| Compound | Symmetry | Case | Method | Remark | Result |
|---|---|---|---|---|---|
| Pd2Al | - | slab model of the (001) surface, thickness ≈ 15 Å, Ag substituted for the outermost Pd | DFT (LDA) | doubtful | E_vac − EF 4.8 eV |
| LaIrAl | Pnma, No. 62 | (010) surface plane, film thickness 8.5 Å | r2SCAN+SOC | doubtful: it includes the strain energy of another functional's geometry | surface energy 1.2 J m-2 |
| Sc3Hf2N4 | C2/m, No. 12 | (001) surface plane, film thickness 20.2 Å | hybrid DFT (HSE06) | - | E_vac − EF 3.7 eV |
| HfFePtAl | F-43m | - | DFT (r2SCAN) | - | electronic density of states near the Fermi level (within about 0.4 eV) 0.534 states/eV per atom; spin polarization around the Fermi energy 9.76 %; largest local magnetic moment (spin contribution) 1.381 μ_B |